Computed values

harmonic transition-state theory on rev-vdW-DF2 predicts that the surface reaction CHCHCCHO(ads) + O(ads) → CHCHCCO(ads) + OH(ads) on Ir(100) (remark: this method missed its lab check on barriers) has a log10 k_fwd (s⁻¹ per site, unit coverages) at 200 °C of -0.1, a log10 k_fwd (s⁻¹ per site, unit coverages) at 300 °C of 2.4, a log10 k_fwd (s⁻¹ per site, unit coverages) at 400 °C of 4.2 and a lg(k_rev/s⁻¹) at 300 °C, site-normalised, unit coverages of 1.8.
harmonic transition-state theory on optB88-vdW//rev-vdW-DF2 gives the splitting of surface-bound N2H4 into 2 surface-bound NH2 fragments on the (211) face of rhodium already carrying 2.8 CH2CHCH2 per square nanometer (cell cross-section 1.07 nm^2) (remark: the same calculation in rev-vdW-DF2 missed its lab check on clean surfaces' barriers) a base-10 logarithm of the forward reaction rate constant in s⁻¹ at 200 °C of 9.8, a base-10 logarithm of the forward reaction rate constant in s⁻¹ at 300 °C of 10.4, a base-10 logarithm of the forward reaction rate constant in s⁻¹ at 400 °C of 10.9 and a lg(k_rev/s⁻¹) at 300 °C, site-normalised, unit coverages of -5.2.
HSE06 hybrid DFT predicts that Al on Si's site next to C on Si's site in beta-Si3N4 (P63/m) (net spin 1 μB at charge 0 and 0 μB at charge -1, in a metastable form at charge -1) (remark: such values missed their lab check) has a relaxation energy in charge state 0, from the equilibrium geometry of charge state -1 of 0.87 eV, a HR factor, q = 0, starting at the q = -1 geometry of 13, an effective phonon energy at charge 0, 0/-1 configuration coordinate of 59 meV, a relaxation energy in charge state -1, from the equilibrium geometry of charge state 0 of 0.96 eV, a HR factor, q = -1, starting at the q = 0 geometry of 13 and an effective phonon energy at charge -1, 0/-1 configuration coordinate of 64 meV.
ωB97X-D3(BJ) gives the reaction of MoF6 with CH3CH2OH to form Mo(CH3CH2O)F5 and HF in the gas phase a 298 K reaction entropy at 1 bar of -2.0 J/(mol K) and a vibrational zero-point term in ΔrH of -5.5 kJ/mol.
HISS predicts that Zn_Ga-V_As in ZB gallium monoarsenide (total spin moment of 0 μB in the +2 charge state and 1 μB in the +1 charge state) (remark: one charge is never the lowest (negative U); from an extrapolated curve; such barriers missed their lab check, and real ones can be far lower) has a ΔEb for hole capture, q = +1 (classical, from potential energy curves along the configuration coordinate) of 0.00 eV.
DFT (PBEsol) gives Ru at the coherent interface of Ir(111) with Ru(0001) (area per solute 0.77 nm², surface cell ratio 1:1, relative rotation 0°, residual Ru strain 0.5% / 0.5%) (remark: the same calculation in r2SCAN missed its lab check; an idealized interface, with no sites tried inside the Ru; the conductor would break within itself first) a Δ(2γ_int) per solute atom in the Rice-Wang model, solute on the Ru fracture surface (negative = embrittling) of 1.61 eV.
PBE0-D3(BJ)//ωB97X-D3(BJ) gives the precursor complex in the gas-phase ligand metathesis of WBr5 with Al(CH3)3 giving W(CH3)Br4 and Al(CH3)2Br (spin doublet) (remark: not checked against measurements; strong spin-orbit coupling is left out) a relative enthalpy ΔH at 298 K (isolated reactants taken as zero) of -36.9 kJ/mol.
rev-vdW-DF2 predicts that the reaction AlHI2* → AlHI* + I* on Al-terminated Ni2Al3(10-11) (remark: this method puts whole depositions too far uphill) has an energy of reaction with all species adsorbed separately of -0.14 eV.
optB86b-vdW on r2SCAN geometries gives hafnium diffusion via vacancies in trigonal ditantalum carbide (No. 164) (occupying the Ta lattice site, associated with a missing Ta atom) (remark: not checked against measurements) an impurity–vacancy binding energy (positive if attractive) of 0.22 eV.
PBEsol ΔSCF on r2SCAN geometries predicts that Cl_C-O_i in 4H-carborundum (No. 186) (4H polytype, charge -1, on the C site with 4 Si at 1.89 Å, atom: Cl with 4 Si at 2.08 to 2.55 Å and 1 O at 2.31 Å, part of the defect) (remark: such values missed their lab check, which had only other elements) has a ΔEB(Cl 2p) relative to Cl_C (q = +3) of -3.35 eV.
r2SCAN ΔSCF predicts that C on O's site in α-Al2O3 (R-3c) (charge +4, atom: Al with 5 O at 1.73 to 2.26 Å and 1 C at 2.16 Å, 2.1 Å from the defect) (remark: such values missed their lab check, which had only other elements; metastable, as the same atoms form a lower defect) has an Al 2p BE shift vs. pristine crystal of 2.03 eV, an initial-state term of ΔEB(Al 2p) (defective minus perfect crystal) of 2.13 eV and a core-hole screening component of the aluminum 2p XPS chemical shift vs. the defect-free crystal of -0.10 eV.
DD-PBE0 on HSE06 geometries gives Mn_Ga-F_i in wurtzite gallium mononitride (No. 186) (charge +1, spin 1, about Cs symmetry, nucleus: Ga with 4 N at 1.93 to 1.98 Å, 3.23 Å from the atom with the most spin, mean of 2 alike) (remark: may be spin-contaminated) a nuclear quadrupole coupling constant (NQCC) of gallium-69 of 20.3 MHz and an atomic spin population (Voronoi partitioning) of 0.004 electrons.
transition-state theory on rev-vdW-DF2//r2SCAN+rVV10 gives the etch step (*Ge)Ge(OH)3 + H2O(g) + NH3(g) → *GeH + Ge(OH)4(g) + NH3(g) (H2O breaking the last Ge-Ge back bond, with NH3 as the proton's relay; once the site has reacted with 2 H2O) on Ge(111) with a monolayer of H (one on each outermost Ge atom) (supercell cross-section 1.25 nm²) (remark: r2SCAN+rVV10 missed its lab check on barriers) a base-10 logarithm of the first-order rate constant in s⁻¹ for reaction of the adsorbed reactant at 25 °C of -4.5, a base-10 logarithm of the first-order rate constant in s⁻¹ for reaction of the adsorbed reactant at 250 °C of 2.3 and a base-10 logarithm of the first-order rate constant in s⁻¹ for reaction of the adsorbed reactant at 600 °C of 5.8.
rev-vdW-DF2//r2SCAN+rVV10 predicts that the etch step *HfF4 + HF(g) → *HfF4-F + H (on 1 O), where F is shared with Hf (HF splitting its H-F bond) on F-covered amorphous HfO2 (6.7 F atoms/nm²) (initial Hf site coordination: 3 O at 1.96/2.03/2.03 Å + 4 F at 2.16/2.18/2.25/2.43 Å, A_cell = 1.19 nm²) (remark: not checked against measurements; a barrierless path may exist; a higher saddle may lie on the way; one patch of a glass that a learned potential made; one site of one small amorphous model; other bonds change too; the product isn't quite the equation's; the saddle covers only a later part of the step; the saddle covers only part of the step; the surface is metastable, as it has a lower form) has a reverse reaction barrier of 0.09 eV.
r2SCAN with a full core hole gives an O atom (neighbours Ga at 1.86 Å (which has 4 O), Ga at 2.08 Å (4 O), In at 2.13 Å (5 O), In at 2.47 Å (6 O); 2.46 Å from the defect) at an O vacancy (charge 0; the missing O was bonded to 1 In and 2 Ga; nearest metals In at 1.8 Å, Ga at 1.8 Å, Ga at 2.7 Å, Ga at 3.0 Å and In at 3.6 Å) in indium gallium oxide (amorphous, 2 In per 1 Ga) (spectral broadening 1 eV, measured ZnO peak used as the energy calibration standard) (remark: such values missed their lab check; a learned potential made the glass; the structure isn't a minimum in HSE06; it may ionize in a larger cell) a rising-edge energy at 0.25 Mb in the O K-edge absorption spectrum of 531.57 eV, an O K-edge absorption centroid position in the 528–548 eV window of 538.41 eV, an oxygen K-edge absorption peak energy (1st of 3 peaks) of 533.5 eV, an O K-edge XAS peak position (peak 2 of 3) of 535.8 eV and a position of the 3rd of 3 oxygen K-edge X-ray absorption peaks of 538.3 eV.
DFT (PBEsol) gives Al_2 cluster supported on a MoTe2 monolayer (lowest-energy structure found, unreacted with the surface) (remark: the same calculation in r2SCAN+rVV10 missed its lab check) a −E_form per atom of the adsorbed cluster, relative to isolated adatoms (positive = stable) of 0.25 eV, a detachment energy of one atom to an isolated adatom of 0.50 eV, an energy per atom above the bulk-metal reference of 1.99 eV and an average energy per atom needed to remove all atoms of the cluster from the surface to vacuum as free atoms of 1.82 eV.
r2SCAN meta-GGA predicts that Li_Zn-V_Se in zinc-blende ZnSe (No. 216) (charge +1, C3v symmetry, atom: the defect's Li, with 3 Se as neighbours) (remark: the structure may be metastable in r2SCAN) has an ωE (stiffest axis, all other atoms clamped) of 423 cm-1, an Einstein wavenumber along the intermediate principal axis (all other atoms fixed) of 422 cm-1 and a single-atom vibrational frequency in the softest direction with all other atoms frozen of 192 cm-1.
r2SCAN meta-GGA gives a single La interstitial in low-density amorphous SiO2 (charge state q = +2, lowest-energy site per supercell, averaged over supercells) (remark: this method missed its lab check; the glass is a bond-switching model) a d_min(La–X), X = any neighbouring atom of 2.37 angstrom.
HSE06 hybrid DFT predicts that Be_Al-C_N in wurtzite aluminium nitride (No. 186) (charge -1, spin 1/2, about C3v symmetry, nucleus: Al with 4 N at 1.88 to 1.90 Å, 4.32 Å from the atom with the most spin, mean of 6 alike) has a ²⁷Al quadrupolar coupling constant of 2.18 MHz, an asymmetry parameter of the electric-field-gradient (EFG) tensor of 0.57 and an atomic spin population (Voronoi partitioning) of 0.002 electrons.
TASK on r2SCAN geometries gives InAs (F-43m) with Ca on 6.25% of the In sites (1.1×10²¹ cm⁻³) (periodic array of neutral dopants, at the undoped r2SCAN+rVV10 lattice, no spin-orbit coupling) (remark: not checked against measurements) an EV − EF of 0.231 eV and a depth of the Fermi level below the CBM of 1.154 eV.
RPBE predicts that Zr on the Cu site at the (101)[010] symmetric tilt grain boundary in θ-CuAl2 (1 solute atom per 0.92 nm²) (remark: not checked against measurements; a lower structure of the clean boundary exists; a lower, rearranged form isn't counted; may depend strongly on the coverage) has a lowest segregation energy, referenced to a substitutional site in bulk CuAl2 (negative values favour segregation) of -0.96 eV.
r2SCAN on HSE06 geometries predicts that Au on Ti's site in tetragonal SrTiO3 (I4/mcm) (charge -2, spin 1/2, about C1 symmetry, nucleus: Ti with 6 O at 1.81 to 2.03 Å, 3.92 Å from the atom with the most spin) (remark: not checked against measurements; this charge is never the stable one; some of the distortion may be the host's own) has an e²qQ/h of ⁴⁷Ti of -19.1 MHz.
rev-vdW-DF2 predicts that the band of the bend of CH bonded to two C and O (the higher in wavenumber of 2 such; one mode per cell) at the reacting site after the step AlMe2(OiPr) → AlMe(OiPr)* + Me* on adsorbate-free Mo(110) (supercell cross-section 1.1 nm²) (remark: not checked against measurements; the product may have lower forms) has an out-of-plane IR intensity per cell of 4.4 km/mol.
LDA + Kubo-Greenwood on PBEsol geometries gives random vacancies on the Si sublattice of orthorhombic dinickel silicide (No. 62) (defect site fraction 12.0/100 overall, 36% on Si sites, FM initial guess, static ions, mean over x, y and z, σ = σ_↑ + σ_↓) (remark: spin mixing could raise it; the lattice partly rebuilt itself on relaxing; not fully relaxed) a residual (zero-temperature) resistivity of 101 micro-ohm cm and a ratio of residual resistivity ρ0 to defect content of 8.4 μΩ cm per % of sites.
PBE0-D3(BJ) on r2SCAN+rVV10 geometries gives the reaction Hf-O + HBr → Hf-Br + H-O of one molecule with one Hf-O bond in a-HfSiO4 (scissile bond 1.99 Å, one site picked for a low-lying TS, Hf reaction center bound to 5 O, departing O bound to 1 Si and 1 Hf at 109° from the scissile bond) (remark: a learned potential made the glass) a calculated Eg(Γ) before the molecule arrives of 6.72 eV and a calculated zone-centre energy gap of the cell before the neighbouring molecule reacts of 6.25 eV.
DD-RSH-CAM gives the Ta_Zn defect in cubic MgSe4Zn3 (No. 215) (ordered phase of the alloy) an E_ZPL (electron capture, initial charge +2) of 2.06 eV, a relaxation energy E_rel (electron capture, initial charge +2) of 0.37 eV, a mean energy of the phonons coupled to electron capture by a center of charge +2 of 29 meV, a lower bound on the electron–phonon coupling strength (Huang–Rhys S) for electron capture at defect charge +2 of 12.9, a classical barrier for nonradiative electron capture in the +2 charge state of 1.92 eV and an emission peak energy for radiative electron capture in charge state +2 of 1.69 eV.
optB86b-vdW on r2SCAN geometries gives the Be_Ni defect in cubic trinickel silicide (No. 221) (chemical-potential range limited by precipitation of the pure elements or by vacancies forming spontaneously, without other compounds as competing phases) (remark: not checked against measurements) a solution energy of Be under Ni-rich conditions, relative to bulk Be of -0.24 eV and a solution energy of Be under Si-rich conditions, relative to bulk Be of -0.84 eV.
rev-vdW-DF2 on r2SCAN+rVV10 geometries gives one CH4 molecule in a-As2Se3 (lowest-energy solute site in one amorphous cell, centred 2.72 Å from the nearest atom of the solute-free host, minimum solute–host separation r(H–Se) = 3.02 Å) (remark: not checked against measurements; a learned potential made the glass) a solution energy (relative to the free gas, negative if bound) of -0.22 eV.
ωB97M-V/SMD//B3LYP-D4 predicts that the Si-O bond-breaking step in wet etching of SiO2 (modeled by the SiF3-OSi(OH)3 cluster) by liquid water (neat H₂O, associative path, 4 added explicit H₂O) (remark: this method missed its lab check) has a gas-phase ΔEel part of the activation Gibbs energy at 25 °C of -6.3 kJ/mol, a solvation part of ΔG_act (continuum model, T = 25 °C) of -22.1 kJ/mol, a zero-point energy contribution to the Gibbs free energy of activation at 25 °C of 8.9 kJ/mol, a thermal enthalpy contribution to the Gibbs free energy of activation at 25 °C of -2.5 kJ/mol and an entropic barrier −TΔS‡ at 25 °C of 57.1 kJ/mol.
rev-vdW-DF2//r2SCAN+rVV10 gives the reaction O-H* + AlEt3 → O-AlEt2* + C2H6 (first ligand exchange) on hydroxylated monoclinic ZrO2(-111), with 4.5 bridging OH per nm² (1.33 nm² cell) (remark: not checked against measurements; includes a rearrangement of the surface) an E(pre-reaction complex) − E(surface) − E(gas-phase reactant) of -1.89 eV.
rev-vdW-DF2 gives the reaction Zr(CH3O)* → Zr* + CH3O* on Al-terminated D023-ZrAl3(110) (remark: this method missed its lab check) an energy barrier for the surface reaction from the adsorbed initial state of 1.38 eV.
LAK on r2SCAN geometries gives an O atom (bonded to 3 In and 1 Ga; to 1 In and 2 Ga without the defect; 3.60 Å from the defect) at interstitial H (charge -1; as a hydroxyl; nearest metals Ga at 2.5 Å, In at 2.5 Å, In at 2.7 Å, In at 2.7 Å and In at 2.8 Å) in indium gallium oxide (amorphous, 1 In per 1 Ga) (remark: such values missed their lab check; a learned potential made the glass; it may ionize in a larger cell; metals trap two of the electrons, and in HSE06 such forms are almost never as stable as charge +1; includes a lasting rearrangement of the glass) a ¹⁷O NMR quadrupolar coupling parameter C_Q of -2.64 MHz.